DFT results

Crystal & Space group & System & Theory & Remark & Result \\
\hline
PbSe & Pm$\bar{3}$m & under an applied pressure of 4 GPa & PBEsol & doubtful & density of states within about 0.2 eV of the Fermi level 0.484 states/eV per atom \\
VAu$_3$ & Pm$\bar{3}$m & lattice fixed to that of VPt$_3$ & PBEsol & - & density of states within about 0.2 eV of the Fermi level 0.858 states/eV per atom; mean Fermi velocity 2.665 10⁵ m/s; spin polarisation near the Fermi level 26.84 %; largest spin moment on one atom 2.522 μB \\
Co3Pt & I4/mmm & -1.5% uniaxial strain along [001] & BEEF-vdW & - & density of states within about 0.2 eV of the Fermi level 1.079 states/eV per atom; spin polarisation near the Fermi level -76.03 %; largest spin moment on one atom 1.765 μB \\
BaSrNiVO$_6$ & F$\bar{4}$3m & - & r²SCAN & - & density of states within about 0.2 eV of the Fermi level 0.150 states/eV per atom; spin polarisation near the Fermi level 88.65 %; largest spin moment on one atom 1.124 μB \\
Co$_3$Al$_4$ & I4/mmm & - & r2SCAN+SOC & - & density of states within about 0.2 eV of the Fermi level 0.283 states/eV per atom; largest spin moment on one atom 1.521 μB; largest orbital moment on one atom, in size 0.050 μB \\
Ir$_3$AgCu$_2$ & P3m1 & lattice fixed to that of Co$_3$AgCu$_2$ & LDA & - & density of states within about 0.2 eV of the Fermi level 0.691 states/eV per atom \\
TaCu & Cmcm & - & OFR2 & - & density of states within about 0.2 eV of the Fermi level 0.698 states/eV per atom; mean Fermi velocity 3.735 10⁵ m/s \\
Si$_2$CGe & Pmc2$_1$ & - & HSE12s & - & density of states within about 0.2 eV of the Fermi level 0.028 states/eV per atom \\